Computed values

gaseous SiHI2⁺, singlet, cation of: diiodosilyl radical
functional: ωB97X-D3(BJ)
net Hirshfeld charge on the Si atom: 0.47 e
net Hirshfeld charge on the H atom: 0.02 e
partial charge per I atom (Hirshfeld): 0.26 e